Calculated properties

With ωB97M-V with measured sublimation enthalpies, we obtain for the reaction W((CH3)3CN)2(N(CH3)2)2(g) + CH3OH(g) → W(s) + HN(CH3)2(g) + CH3NCH2(g) + 2 CH3CN(g) + CO(g) + 4 CH4(g) (remark: this method missed its lab check) an enthalpy change of the reaction at 298 K of 1.50 eV.